r²SCAN predicts that a native O atom near the a-Al2O3/ZnO(11-20) interface (5.3 Å into the amorphous Al2O3 from interface 2, total charge +1, reaction: among the atoms of O-H, a step that breaks O-Al, Al-O, Al-O, Al-O and O-H and forms O-H, Al-O, Al-O, Al-O, Al-O and Al-O) (remark: one path at one site in one model; not checked against measurements) has a reaction energy (final less initial state) of 1.35 eV.
optB88-vdW//rev-vdW-DF2 gives Si2H6* dissociation into SiH3SiH2* and H* on Si-terminated CoSi2(111) with 9.9 preadsorbed Cl atoms per nm² (1.12 nm² cell) (remark: the same calculation in rev-vdW-DF2 missed its lab check on clean surfaces' barriers; the surface itself rearranges; the layer has a lower arrangement that the search missed; the layer rearranges into a higher form than its reference, and a lower one may exist; may include a further rebuilding of the surface; a lower path may have been missed) an activation barrier from the adsorbed reactant of 1.86 eV.
r²SCAN predicts that Al on Ge's site next to interstitial H in diamond-cubic Ge (space group Fd-3m) (in its lowest form at each charge) has a lowest principal value of the elastic dipole (positive if it expands the crystal) (charge 0) of 4.8 eV, a middle principal value of the elastic dipole (positive if it expands the crystal) (charge 0) of 4.9 eV and a highest principal value of the elastic dipole (positive if it expands the crystal) (charge 0) of 6.9 eV.
HSE06 ΔSCF on r²SCAN geometries predicts that the lanthanum–copper complex (La_Hf–Cu_i) in monoclinic HfO2 (charge +2, atom: Hf with 7 O at 2.04 to 2.21 Å and 1 Cu at 2.58 Å, 2.6 Å from the defect) (remark: such values missed their lab check, which had only other elements; the frozen core may make Hf's shifts 10 to 20% too large) has a core-level Hf 4f binding-energy shift (relative to the perfect crystal) of 0.53 eV.